- half-Heusler YPtBi: r2SCAN+rVV10 net moment 0.00 μB/atom
- orthorhombic Zr₂SnSb₃ in #26: r2SCAN+rVV10 net moment 0.00 μB/atom
- Y3Sn5Bi2 in Cmmm: r2SCAN+rVV10 net moment 0.00 μB/atom
- hexagonal Ca₃NiC₆ in #176: r2SCAN meta-GGA net moment 0.00 μB/atom
- rhombohedral Lu₃(BO₃)(CO₃)₃ in #155: r2SCAN meta-GGA net moment 0.00 μB/atom
- MgRh3Al2 in P-3m1: r2SCAN meta-GGA net moment 0.00 μB/atom
- orthorhombic NaGe₂N₃ in #36: r2SCAN+rVV10 net moment 0.00 μB/atom
- orthorhombic IrSbS in #29: r2SCAN+rVV10 net moment 0.00 μB/atom
- hexagonal Na₃CoC₃O₃ in #189: r2SCAN meta-GGA net moment 0.00 μB/atom
- orthorhombic Cr₂S₂IBr in #25: r2SCAN+rVV10 (remark: the magnetic order is undecided) net moment 1.00 μB/atom
- tetragonal Mg₄Hg₂In₂Te in #139: r2SCAN meta-GGA net moment 0.00 μB/atom
- RbK2Ba2Bi3 in I-42m: r2SCAN+rVV10 net moment 0.00 μB/atom
- monoclinic RbLiHfTe₃ in #11: r2SCAN meta-GGA net moment 0.00 μB/atom
- hexagonal WO₂ in #194: HSE06+D3 net moment 0.00 μB/atom
- chalcopyrite MgSiN2 in I-42d: r2SCAN+rVV10 net moment 0.00 μB/atom
- tetragonal CoSe: DFT (PBE) net moment 0.04 μB/atom
- orthorhombic BaPb₂F₆ in #71: HSE06 hybrid DFT net moment 0.00 μB/atom
- monoclinic RuSbS in #14: r2SCAN meta-GGA net moment 0.00 μB/atom
- ThRu3C in Pm-3m: r2SCAN meta-GGA net moment 0.00 μB/atom
- CaAcRuIr3 in R3m: DFT (PBE) net moment 0.00 μB/atom
- cubic Hg₄B₆O₁₃ in #217: r2SCAN meta-GGA net moment 0.00 μB/atom
- cubic Hg₃Po₂Cl₂ in #199: r2SCAN+rVV10 net moment 0.00 μB/atom
- trigonal Li₂TaN₂ in #164: r2SCAN+rVV10 net moment 0.00 μB/atom
- rhombohedral ScInS₂ in #166: r2SCAN meta-GGA net moment 0.00 μB/atom
- hexagonal KMg₃Pt₂ in #191: r2SCAN+rVV10 net moment 0.00 μB/atom
- orthorhombic KNaTe₃ in #59: r2SCAN+rVV10 net moment 0.00 μB/atom
- Na2ZnNi3O8 in C2/m: r2SCAN+U net moment 0.00 μB/atom
- monoclinic RbGeICl₂ in #8: r2SCAN+rVV10 net moment 0.00 μB/atom
- tetragonal VSiAs in #139: r2SCAN meta-GGA (remark: the magnetic order is undecided) net moment 0.00 μB/atom
- rhombohedral Cu₂TeBr₆ in #148: r2SCAN+rVV10 net moment 0.00 μB/atom
- cubic Sc₄N₃H in #221: r2SCAN meta-GGA net moment 0.00 μB/atom
- tetragonal Ac₂IrTl₄In₄ in #123: r2SCAN meta-GGA net moment 0.00 μB/atom